DFT results

Within hybrid DFT (HSE06), the (001) facet of Ag2CuIn4 [C2/m, No. 12] (10.5 Å slab) (remark: doubtful: it includes the strain energy of another functional's geometry) is found to have a surface energy of 0.6 J/m2.
Within hybrid DFT (HSE06), the (100) surface of CaNiGe [P4/nmm] (12.4 Å film) (remark: doubtful: it includes the strain energy of another functional's geometry) is found to have a surface energy of 0.9 J/m2.